Calculated properties

ZrFe4Au in F-43m | LDA | density of states N(E) averaged over approximately E_F ± 0.2 eV 1.126 states/eV per atom | spin polarisation of the electronic states near the Fermi level -22.88 % | maximum site-projected spin moment 1.556 Bohr magnetons
Ti3Au in P4/mmm, -1% biaxial strain in the (001) plane | SCAN | density of states N(E) averaged over approximately E_F ± 0.2 eV 0.996 states/eV per atom | mean Fermi speed 2.089 10⁵ m/s